Calculated properties

Formula & Symmetry & Functional & Degree of elongation of the equilibrium particle shape & Degree of flatness of the equilibrium particle shape & Largest {hkl} Wulff area fraction [%] & Weighted surface energy γ̄ (Wulff shape) [J m⁻²] & Nanoparticle formation energy (size 5 nm) [eV/atom] & Wulff shape sphericity Ψ \\
\hline
orthorhombic Li$_7$SrCo$_{10}$Al$_{12}$ & Amm2 & r²SCAN & 1.01 & 3.44 & 63 & 0.77 & -0.211 & 0.70 \\